HSE06 hybrid DFT predicts that O vacancy with added N near the amorphous SiO2/amorphous InGaZnO4 interface (model 2) (1.7 Å into the amorphous SiO2 from interface 1) (remark: one site in one model; not checked against measurements) has a detachment energy of nitrogen as a free atom, with the charge state staying at 0 of 5.52 eV and a binding energy of N relative to a free N atom (positive if bound), Fermi level at the CBM of amorphous InGaZnO4 of 5.66 eV.